Computed values

Formula; Case; Method; Remark; Result
the aqueous oxidation of the In-As bond of In(OH)2(H2O)-AsH2 (a cluster model of InAs) by H2O2; 2 further explicit waters, etchant at 1 mol/L, an alternative to the lowest path found, multistep oxidation; ωB97M-V/SMD//B3LYP-D4; "this method missed its lab check; probably too high, as this functional overestimates saddles with a long O-O bond; the metal has fewer neighbors than in many solids, so may react far more easily than its film; the metal may hold too few waters; ωB97M-V's barriers on metals are below measured ones"; ΔG‡ at 25 °C (maximum rise in G from the reactants or any prior minimum) 125.7 kJ mol⁻¹
aqueous oxidation of the SiH-Si back bond at a corner site of an H-capped Si10 cluster modelling silicon (111), by H2O2 with HF; +3 explicit H2O, [preassociated etchant] = 1 M, one-step oxidation; LC-ωPBE-D3(BJ)/SMD//B3LYP-D4; this method missed its lab check; "ΔG‡ at 25 °C (maximum rise in G from the reactants or any prior minimum) 156.7 kJ mol⁻¹; log₁₀(k_TST/s⁻¹) per bond (25 °C, [preassociated etchant] = 1 M) -14.7"
the aqueous cleavage of the Si-N bond of Si(NH2)3-NH2 (a cluster model of silicon nitride) by HF2⁻; 1 further explicit water, etchant at 1 mol/L, associative path; ωB97M-V/SMD//B3LYP-D4; "this method missed its lab check; with so few waters the barrier may be far off; ωB97M-V's Si-N barriers are far below those from measured etch rates"; "ΔG‡ at 25 °C (maximum rise in G from the reactants or any prior minimum) 56.4 kJ mol⁻¹; log10 of the pseudo-first-order Eyring rate constant per bond in s⁻¹ at 25 °C and 1 mol/L etchant 2.9; log_10 of the per-bond second-order Eyring rate constant (M⁻¹ s⁻¹) at 25 °C in the dilute limit 2.9"
oxidation of the Ga–Sb bond in the GaSb cluster model Ga(OH)2(H2O)-SbH2 by Br2 in aqueous solution; extra explicit H2O: 3, etchant: 1 M, path: alternative to the lowest found, mechanism: one-step oxidation; LC-ωPBE-D3(BJ)/SMD//B3LYP-D4; "this method missed its lab check; the metal has fewer neighbors than in many solids, so may react far more easily than its film; the metal may hold too few waters; ωB97M-V's barriers on metals are below measured ones"; ΔG‡ at 25 °C (maximum rise in G from the reactants or any prior minimum) 39.0 kJ mol⁻¹